{"formula": "reaction MoCp2Cl2* → MoCpCl2* + (Cp)* on Mo(110) precovered with 5.7 CH3 per nm²", "case": "lateral cell area: 1.75 nm²", "xc": "r²SCAN+rVV10//rev-vdW-DF2", "remark": "the same calculation in rev-vdW-DF2 missed its lab check on clean surfaces' barriers; an adsorbed state may be short-lived; no saddle, and the path may rise further", "forward barrier on the proposed reaction coordinate, measured from the adsorbed reactant [eV]": 0.56}
{"formula": "reaction Zr(CH3O)(MeCp)2* → Zr(MeCp)2* + CH3O* on Si-terminated ZrSi2(021) (axes c < a < b)", "xc": "RPBE//rev-vdW-DF2", "remark": "the barrier may be far too high, as the top wasn't joined to the reactant; no saddle, as the path falls straight to the products", "forward barrier on the proposed reaction coordinate, measured from the adsorbed reactant [eV]": 1.05}
{"formula": "RhH(CO)4* dissociation into RhH(CO)3* and CO* on O-precovered Rh(111) (7.9 O/nm²)", "case": "lateral cell area: 1.01 nm²", "xc": "rev-vdW-DF2", "remark": "this method missed its lab check on clean surfaces' barriers; a ligand is bound by another atom than usual; the layer rearranges into a higher form than its reference, and a lower one may exist; an adsorbed state may be short-lived; it may split as it lands; the search may have missed a lower arrangement of the layer; no saddle, and the path may rise further", "forward barrier on the proposed reaction coordinate, measured from the adsorbed reactant [eV]": 0.23}
{"formula": "the reaction SiClI* → SiCl* + I* on Mo/Si-terminated tetragonal MoSi2(110)", "xc": "RPBE//rev-vdW-DF2", "remark": "no saddle, as the path falls straight to the products", "forward barrier on the proposed reaction coordinate, measured from the adsorbed reactant [eV]": 0.19}